{"compound": "CHC/Mo(111)", "system": "in-plane cell area 1.2 nm²", "method": "r2SCAN+rVV10//rev-vdW-DF2", "remark": "the surface itself rearranges; at best metastable in rev-vdW-DF2; a forced packing, past saturation", "average formation energy per adsorbate at a coverage of 14.1 nm⁻², relative to gas-phase CH4 and H2 [eV]": 3.36}